Calculated properties

Task: estimate the B3LYP-D4/C-PCM with no outer waters result for [TaOCl(OH)4]2- in aqueous media (geometry: distorted octahedral, multiplicity: 1).
Answer: d(O–H) of the most positively charged hydrogen 0.968 Å, vibrational ZPE 140.1 kJ mol⁻¹ and CN of Ta 6

Task: estimate the B3LYP-D4/C-PCM with no outer waters result for [Mn(NH3)(H2O)5]3+ (solvent: water) (octahedral, S = 2).
Answer: d(O–H) of the most positively charged hydrogen 0.976 Å, vibrational ZPE 428.4 kJ mol⁻¹ and CN of Mn 6

Task: estimate the B3LYP-D4/C-PCM with no outer waters result for the aqueous [Ta(C5H7O2)(OH)4] complex (octahedral, singlet, ligand bound by 2 carbonyl O; ligand, in any protonation state: acetylacetonate).
Answer: d(O–H) of the most positively charged hydrogen 0.968 Å, vibrational ZPE 425.4 kJ mol⁻¹ and CN of Ta 6

Task: estimate the B3LYP-D4/C-PCM with no outer waters result for [Co(C5H7O2)(H2O)4]⁺ in aqueous solution (octahedral, quartet, ligand bound by 2 carbonyl O; ligand, in any protonation state: acetylacetonate).
Answer: d(O–H) of the most positively charged hydrogen 0.971 Å, vibrational ZPE 547.9 kJ mol⁻¹ and CN of Co 6